Calculated properties

Q: What does PBEsol give for SeTe₂Zn₃ in P3m1, trigonal?
A: The volume is 26.0 A^3/atom.

Task: estimate the PBE result for GeN₄Sn₂ in P2₁/m, monoclinic.
Answer: volume 15.8 A^3/atom